DFT results

LaPd3Al5 in Cmcm by r2SCAN -> g(EF) 0.38 per eV per atom
CsNaMnS3 in Cmcm by r2SCAN+rVV10 -> g(EF) 0.23 per eV per atom